DFT results

crystal & space group & case & method & volume [Å³ per atom] \\
\hline
Ir2CoPdSi2 & P3m1 & -2% biaxial strain in the (0001) plane & DFT (r2SCAN) & 13.0 \\
C3HfN3Zr5 & Cm & biaxial ε∥ = -3.6%, (001) plane & PET-MAD-S 1.6 (machine-learned potential) & 11.9 \\
Ag2CuO & C2/m & - & DFT-PBEsol & 13.3 \\
Mg2O4SnZn & P2/m & - & DFT (r2SCAN) & 11.4 \\
C2N2Te2 & P212121 & at 2 GPa & r²SCAN+D3(BJ) & 20.9 \\
Cu4Ni5Ru & P4/mmm & - & PET-OMat-S (machine-learned potential) & 11.5 \\
Co2HfNiO6 & R3 & biaxial ε∥ = +2.4%, (0001) plane & MACE-MPA-0 (machine-learned potential) & 10.8 \\
Hf6P2TiZr & P4/mmm & - & hybrid DFT (HSE06) & 22.6 \\
AsCl6Cs & F-43m & - & PET-OMat-S (machine-learned potential) & 37.0 \\
SSe5Sn7Te & R3m & - & DFT-PBEsol & 26.5 \\
Ag2HgSnTe4 & Amm2 & - & DFT-PBEsol & 33.0 \\
RhRuZr6 & I4/mmm & biaxial ε∥ = -3.6%, (001) plane & r²SCAN+rVV10 & 19.4 \\